1. Hf<sub>4</sub>AgCu intermetallic in P4/mmm: DFT-PBEsol K<sub>0</sub> 128 GPa
2. Mg<sub>2</sub>Sb<sub>3</sub>As in C2: DFT-PBEsol K<sub>0</sub> 33 GPa
3. Ag<sub>2</sub>HgHfSTe<sub>3</sub> in Cm: PET-OMAD-S (machine-learned potential) K<sub>0</sub> 42 GPa
4. MgCu<sub>2</sub>SiO<sub>3</sub>Se in Cm: DFT-PBEsol K<sub>0</sub> 62 GPa
5. titanium tin oxide Ti<sub>2</sub>SnO<sub>6</sub> in P-31m: MACE-MPA-0 (machine-learned potential) K<sub>0</sub> 196 GPa
6. CaLiScIn intermetallic in F-43m: DFT-PBEsol K<sub>0</sub> 43 GPa
7. Ca<sub>2</sub>Ru intermetallic in Fm-3m: DFT-r2SCAN K<sub>0</sub> 41 GPa
8. Cu<sub>2</sub>SiO<sub>3</sub> in Cmc2<sub>1</sub>: SevenNet-0 (machine-learned potential) (remark: doubtful) K<sub>0</sub> 56 GPa
9. LaAg<sub>4</sub>Zn intermetallic in Cmmm: MACE-MPA-0 (machine-learned potential) K<sub>0</sub> 68 GPa
10. Al<sub>2</sub>AsSb in P3m1: DFT-PBEsol K<sub>0</sub> 61 GPa
11. lead lanthanum titanium oxide PbLa<sub>2</sub>TiO<sub>6</sub> in R-3: DFT-PBEsol K<sub>0</sub> 103 GPa
12. MgAgCu intermetallic in P4/nmm: PET-MAD-S 1.6 (machine-learned potential) K<sub>0</sub> 73 GPa